Simulation summary

crystal, space group, case, method, electron affinity [eV]
trigonal TiCr2Ag2Se6, P-31m, "(10-11) facet, d_slab = 8.3 Å", r2SCAN, 5.2
rhombohedral CuScO2, -, "(11-20) facet, d_slab = 8.0 Å", HSE06, 1.4
orthorhombic CoPSe, Pbca, "(001) facet, d_slab = 16.6 Å", HSE12, 4.0
orthorhombic Li2KAs, Pmmn, "(100) facet, d_slab = 8.9 Å", PBEsol, 2.7
monoclinic CdPb2O2I2, C2/m, "isolated sheet, 2 ML", LDA, 3.6
monoclinic Tl2MgCl4, C2/m, "(010) facet, d_slab = 9.5 Å", r2SCAN, 2.9
trigonal SrNa2O2, P-3m1, "(11-20) facet, d_slab = 11.2 Å", r2SCAN+D3(BJ)-ATM, 1.3
orthorhombic In3P2As, Pmn21, "(100) facet, d_slab = 10.5 Å", LDA, 4.3
Ga6P5As, P31m, "(10-10) surface, 11.6 Å film", HSE06, 3.6
monoclinic InTlSe, C2/m, "(100) facet, d_slab = 10.8 Å", LDA, 3.5
CdZn4S4Se, I-4m2, "(100) surface, 7.8 Å film", HISS, 3.4
Ba4TeI4, C2/m, "(110) surface, 9.2 Å film", PBEsol, 2.5
MgZn3S3Se, P3m1, "(11-20) surface, 5.8 Å film", PBEsol, 3.4
β-SrCN2, -, "(11-20) facet, d_slab = 7.9 Å", N12-SX, 1.3
monoclinic ZnCsAs, C2/m, "(010) facet, d_slab = 4.2 Å", r2SCAN+SOC, 2.6
hexagonal Na3Sr3Sb2Bi, P-62m, "(10-10) facet, d_slab = 14.2 Å", r2SCAN, 2.1